Simulation summary

r2SCAN gives FeOSe (P21/c) (at 300 K) a frequency below which phonons contribute 50% of κ_L of 51 cm^-1 and a frequency below which phonons contribute 90% of κ_L of 138 cm^-1.
r2SCAN predicts that triclinic strontium copper chromium oxide SrCuCr2O8 (P-1, #2) (evaluated at temperature T = 300 K) has a frequency below which phonons contribute 50% of κ_L of 60 cm^-1 and a frequency below which phonons contribute 90% of κ_L of 358 cm^-1.